{"compound": "monoclinic ZrHf₂SeS₅", "space_group": "Cm, No. 8", "method": "HSE06+D3(BJ)", "calculated band-gap energy [eV]": 1.64}
{"compound": "tetragonal Ca₂CuAgTe₂F₂", "space_group": "P-4m2, No. 115", "method": "WC", "calculated band-gap energy [eV]": 1.33}
{"compound": "rhombohedral Si₄C", "space_group": "R-3m, No. 166", "system": "(11-20) facet, d_slab = 5.2 Å", "measured": "Si0.8C0.2 (alloy, amorphous): band gap 2.0 eV (film, plasma-deposited from SiH4 and C2H4)", "method": "DFT (r2SCAN)", "calculated band-gap energy [eV]": 0.00}
{"compound": "hexagonal CaSb", "space_group": "P6₃/mmc, No. 194", "system": "(11-20) facet, d_slab = 14.2 Å", "method": "HSEsol+SOC", "calculated band-gap energy [eV]": 0.00}
{"compound": "monoclinic GaAlBSb₃", "space_group": "Cm, No. 8", "method": "hybrid DFT (HSE06)", "calculated band-gap energy [eV]": 0.78}
{"compound": "tetragonal UCoP₂", "space_group": "P4/nmm, No. 129", "method": "HSE03", "calculated band-gap energy [eV]": 0.00}
{"compound": "monoclinic YInGaN₃", "space_group": "P2₁, No. 4", "system": "(001) facet, d_slab = 10.6 Å", "method": "DFT (r2SCAN)", "calculated band-gap energy [eV]": 1.56}
{"compound": "tetragonal CaLa₄Y", "space_group": "P4/mmm, No. 123", "system": "(101) facet, d_slab = 10.7 Å", "method": "hybrid DFT (HSE06)", "calculated band-gap energy [eV]": 0.00}
{"compound": "La2ZnIn", "space_group": "P4/mmm", "system": "(110) surface, 5.3 Å film", "method": "HSE12", "calculated band-gap energy [eV]": 0.00}
{"compound": "NiAs-type AlP", "space_group": "P6₃/mmc, No. 194", "system": "(10-10) facet, d_slab = 9.3 Å", "measured": "bulk AlP (zincblende, F-43m): band gap 2.43 eV (300 K, indirect)", "method": "HSE12", "calculated band-gap energy [eV]": 0.00}
{"compound": "Sc4IrCu2In", "space_group": "R-3m", "system": "(11-20) surface, 11.6 Å film", "method": "hybrid DFT (HSE06)", "calculated band-gap energy [eV]": 0.00}
{"compound": "tetragonal Mg₃PtAu₂", "space_group": "P4/mmm, No. 123", "method": "HSE12s", "calculated band-gap energy [eV]": 0.00}
{"compound": "orthorhombic Sc₃BiTe₂", "space_group": "Immm, No. 71", "method": "HSE12s", "calculated band-gap energy [eV]": 0.00}
{"compound": "orthorhombic Fr₂NiH₃F", "space_group": "Fmm2, No. 42", "method": "mBJ", "calculated band-gap energy [eV]": 2.23}
{"compound": "tetragonal FrNa₂AsS₄", "space_group": "I-42m, No. 121", "system": "(100) facet, d_slab = 14.4 Å", "method": "DFT (r2SCAN)", "calculated band-gap energy [eV]": 2.31}
{"compound": "zinc-blende CdSe", "measured": "band gap 1.7 eV (sphalerite, 300 K, direct)", "method": "vdW-DF3-opt1", "calculated band-gap energy [eV]": 0.40}